First-principles data

Ba$_2$PtGa [R3m] by MVS (remark: doubtful) → mean carrier speed at the Fermi energy 2.428 10⁵ m/s
InSn [I4$_1$/amd] by DFT (LDA) → mean carrier speed at the Fermi energy 11.81 10⁵ m/s